Computed values

YCuS2 (P3m1), (11-20) surface, 5.8 Å film; MS1; calculated smallest direct gap 1.705 eV
GeI₂ (P3̄m1, No. 164); TASK; calculated smallest direct gap 2.796 eV